First-principles data

Crystal  System  Theory  Remark  Distance from Si to Zn (the nearest Zn) [Å]  Stretching force constant between Si and Zn (the nearest Zn) [eV/Å²]  Distance from Si to Zn (the 2nd to 3rd nearest Zn) [Å]  Stretching force constant between Si and Zn (the 2nd to 3rd nearest Zn) [eV/Å²]  Distance from Si to Zn (the 4th nearest Zn) [Å]  Stretching force constant between Si and Zn (the 4th nearest Zn) [eV/Å²]
ZnSe  Si on the Se site (SiSe), uncharged, 2 unpaired e⁻  r²SCAN  rough, as its electronic state depends on the k-points  2.37  4.2  2.43  2.7  2.49  2.4